DFT results

- Ti2TaCo3 in P4/mmm, Nb substituting for Ti, 1 in 8: HSE06 density of states within about 0.4 eV of the Fermi energy 0.737 states/eV per atom